* one Cd atom on free-standing monolayer 1H-TaS2 with O in place of one S of the upper face, where it lands from above: rev-vdW-DF2 (remark: the same calculation in r2SCAN+rVV10 missed its lab check) height above the sheet's mid-plane 3.31 Å
* amorphous In-Ga-O with In:Ga = 2:1, 14 O atoms (those within 4 Å of the defect) at an O vacancy holding one H (charge +1; as H on metal; the missing O was bonded to 2 In and 1 Ga; nearest metals Ga at 1.9 Å, In at 2.3 Å, In at 2.6 Å, In at 3.2 Å and In at 3.4 Å): r²SCAN (remark: not checked against measurements; a learned potential made the glass; without the cell's charged background, about 0.2 eV higher per unit of positive charge) mean initial-state O 1s binding-energy shift (relative to the same atoms without the defect) 0.16 eV